Task: estimate the LAK with a full core hole on r²SCAN geometries result for an O atom (neighbours In at 2.03 Å (which has 5 O), In at 2.19 Å (6 O), In at 2.21 Å (6 O), In at 2.22 Å (5 O); 2.58 Å from the defect) at an O vacancy (charge +2; the missing O was bonded to 4 In; nearest metals In at 1.9 Å, In at 2.3 Å, In at 2.6 Å, In at 2.8 Å and In at 3.0 Å) in non-crystalline In2O3 (remark: such values missed their lab check; a learned potential made the glass).
Answer: oxygen K-edge absorption threshold shift ΔE relative to the same atom in the absence of the defect -0.20 eV and O K-edge absorption centroid shift relative to the same atom without the defect -0.38 eV

Q: What does ωB97M-V//ωB97X-D3(BJ) give for gaseous TaO2Br (name: bromodioxotantalum)?
A: The energy change on structural relaxation of the cation after vertical ionization is -0.31 eV and the ΔE_relax (anion, neutral geometry → anion geometry) is -0.16 eV.